First-principles data

Tl2ZrCl4IBr in Cm by SOGGA (remark: doubtful: it includes the strain energy of another functional's geometry) => E_f -1.36 eV atom⁻¹
Mg2BrI3 in Pm, uniaxial strain ε = +3% along [010] by DFT (LDA) (remark: without LO-TO splitting) => highest optical phonon frequency at Γ 273 cm-1
YInGaAlP4 in Pm by DFT (LDA) => hole eff. mass (directional harmonic avg.) 0.790 m_e
scandium hafnium nitride (ScHf4N4) in I4/m by optB88-vdW => density of states N(E) averaged over approximately EF ± 0.2 eV 0.352 states/eV per atom
Sr2Fe2OS2H2 in I4/mmm by DFT-r2SCAN => magnetization M 0.89 μB/atom
ZrSnS2Se2 in Cm by rVV10 (remark: without LO-TO splitting) => highest optical phonon frequency at Γ 307 cm-1
barium iridium nickel oxide (Ba2IrNiO6) in Fm-3m by r2SCAN+rVV10 => highest spin moment of any atom 1.766 Bohr magnetons
HfZrS3Se in Pm by rVV10 => compression modulus 38 GPa
ScCuPb in F-43m by DFT-HSE06 => density of states N(E) averaged over approximately EF ± 0.2 eV 0.117 states/eV per atom
CsPbTlCl6 in P312, +2% biaxial strain in the (11-20) plane by HISS => calculated direct band gap 3.651 eV
Ba2Te2SeS3 in Fmm2 by DFT-HSE06 => E_f -1.12 eV atom⁻¹
hafnium tantalum niobium carbide (HfTaNbC3) in P4mm by DFT-r2SCAN => E_f -0.86 eV atom⁻¹
potassium sodium zinc telluride (KNaZnTe2) in I-4m2 by DFT (LDA) => isotropic shear modulus μ (Hill approximation) 8.99 GPa, Young's modulus E in the Hill approximation 24.07 GPa, single-crystal elastic constant C11 48.57 GPa, single-crystal elastic constant C12 14.94 GPa, single-crystal elastic constant C13 13.25 GPa
HfTi2C3 in P-3m1, at 15 GPa by optPBE-vdW => density of states N(E) averaged over approximately EF ± 0.4 eV 0.134 states/eV per atom
intermetallic Sr2AgMg in Amm2 by PET-OMAD-S (machine-learned potential) => isotropic shear modulus μ (Hill approximation) 9.05 GPa, Young's modulus E in the Hill approximation 23.85 GPa, VRH Poisson's ratio 0.318, aggregate compressional wave velocity VP 2.998 km s⁻¹, transverse wave speed cT in a polycrystalline solid 1.550 km s⁻¹, θD^el 159.6 K
Ga4AlSb3As2 in Imm2 by HSEsol => atomic volume 25.8 Å³/atom
SnSO in P2_12_12 by SCAN+rVV10 => density of states N(E) averaged over approximately EF ± 0.4 eV 0.063 states/eV per atom
barium lanthanum tantalum oxide (Ba2LaTaO6) in R-3, under uniaxial strain of +2.4% in the [1-100] direction, other dimensions fixed by DFT-r2SCAN => calculated energy band gap 4.07 eV
intermetallic Sr2Rh in Fm-3m by PET-OMat-S (machine-learned potential) => E_f -0.12 eV atom⁻¹
CrRu2Pb in R-3m by DFT-HSE06 => E_f 0.12 eV atom⁻¹
mercury magnesium zinc sulfide (Hg2MgZn3S6) in Cm, +2.25% shear, axes [001] and [010] by DFT-HSE06 => frequency of the lowest Γ-point optical mode (negative values denote imaginary frequencies) 26.17 cm-1
W2VMo in Fm-3m by TPSS => atomic volume 15.2 Å³/atom
intermetallic Co9NiIr2 in P-62m by DFT (LDA) (remark: doubtful: it includes the strain energy of another functional's geometry) => E_f 0.05 eV atom⁻¹
W4AlC2As in P-6m2 by MACE-MPA-0 (machine-learned potential) => atomic volume 13.1 Å³/atom
Ca3Zn2Ga in P4/mmm, +0.5% biaxial strain in the (100) plane by PET-OMAD-S (machine-learned potential) => strain energy 0.206 meV atom⁻¹, avg. in-plane stress (+ = tension) 0.278 GPa
Ca2Sn4Se5S in Cmmm by PET-OMat-S (machine-learned potential) => isotropic shear modulus μ (Hill approximation) 25.08 GPa, Young's modulus E in the Hill approximation 64.32 GPa, maximum zone-centre vibrational frequency of the computational cell 186.1 cm-1, energy of mixing ΔE_mix (reference states: CaSn2S3 and CaSn2Se3, both in space group I4/mmm) 0.949 meV atom⁻¹, VRH Poisson's ratio 0.282, aggregate compressional wave velocity VP 4.065 km s⁻¹
calcium niobium oxide (Ca2Nb2O7) in C2/m by PET-OMAD-S (machine-learned potential) (remark: without LO-TO splitting) => highest optical phonon frequency at Γ 856 cm-1
In3AsSb2 in P-4m2 by DFT-r2SCAN => E_f -0.27 eV atom⁻¹
Ga4SnSb2Te in I-42m, pressure: 8 GPa by DFT-PBEsol => atomic volume 25.6 Å³/atom
SiGe3O8 in P-4, (001) in-plane biaxial strain of +1.2% by r2SCAN50 => calculated energy band gap 10.08 eV
B7NP6 in I-4m2 by MGGAC => calculated direct band gap 1.107 eV
potassium copper sulfide (KCuS) in Cmcm by WC => calculated direct band gap 1.834 eV